First-principles data

- Al2In2N3As in Pmm2: SevenNet-l3i5 (machine-learned potential) (remark: doubtful: it relaxed to a cell whose proportions differ from the given one's by over 8%; without LO-TO splitting) ω_max(Γ) 623 1/cm
- GaZn2BaSi in I4mm: PET-OMat-S (machine-learned potential) (remark: without LO-TO splitting) ω_max(Γ) 244 1/cm
- GaNaO2 in R-3m: vdW-DF3-opt2 (remark: doubtful; without LO-TO splitting) ω_max(Γ) 550 1/cm
- PdNb2Si2 in Immm, [100] axis strained uniaxially by -0.75%: PBEsol (remark: without LO-TO splitting) ω_max(Γ) 498 1/cm
- Ir3Si2Al in P4/mmm: r²SCAN (remark: without LO-TO splitting) ω_max(Γ) 446 1/cm
- Al3AgTi4 in I4/mmm: PBEsol (remark: without LO-TO splitting) ω_max(Γ) 353 1/cm
- ordered EuS0.25Se0.5Te0.25 in Cmmm: PBEsol (remark: without LO-TO splitting) ω_max(Γ) 216 1/cm
- TaNa3Se4 in I-42m: r²SCAN (remark: without LO-TO splitting) ω_max(Γ) 276 1/cm